DFT results

ωB97X-D3(BJ) predicts that gaseous IrMe(CO)4⁻ (doublet, anion of: tetracarbonyl(methyl)iridium) has an E_ZPE of 1.828 eV.
ωB97X-D3(BJ) predicts that gaseous GeF4(py)⁺ (doublet, in loosely held pieces, cation of: tetrafluoro(pyridine)germanium) has an E_ZPE of 2.682 eV.
ωB97X-D3(BJ) predicts that gaseous ZnH (name: zinc monohydride) has an E_ZPE of 0.099 eV and a vibrational wavenumber in the harmonic approximation of 1596 cm-1.
ωB97X-D3(BJ) predicts that gaseous BiH⁻ (doublet, anion of: bismuth monohydride) has an E_ZPE of 0.107 eV and a vibrational wavenumber in the harmonic approximation of 1720 cm-1.
ωB97X-D3(BJ) predicts that gaseous Hf(EtCp)(NMe2)2⁻ (singlet, anion of: bis(dimethylamido)(ethylcyclopentadienyl)hafnium) (remark: more diffuse functions might bind the anion more) has an E_ZPE of 8.188 eV.
ωB97X-D3(BJ) gives gaseous Ti(SMe)4⁻ (doublet, anion of: tetrakis(methanethiolato)titanium) an E_ZPE of 4.241 eV.
ωB97X-D3(BJ) predicts that gaseous MoH(CO)2 (name: dicarbonylhydridomolybdenum) has an E_ZPE of 0.610 eV, a lowest harmonic vibrational frequency of 111 cm-1 and a largest harmonic wavenumber of 2077 cm-1.
ωB97X-D3(BJ) predicts that gaseous RuMe (name: methylruthenium) has an E_ZPE of 0.926 eV, a lowest harmonic vibrational frequency of 521 cm-1 and a largest harmonic wavenumber of 3086 cm-1.